Calculated properties

r²SCAN-L run on Ta2Nb3VC3 in P3m1, neutral vanadium vacancy, 36-atom cell, from the pure elements (remark: doubtful: it includes the strain energy of another functional's geometry) finished: formation energy E_f = 4.3 eV
vdW-DF-cx run on WMoRu4Ir2 in Amm2, neutral iridium vacancy, 32-atom cell, from the pure elements (remark: doubtful: it includes the strain energy of another functional's geometry) finished: formation energy E_f = 4.0 eV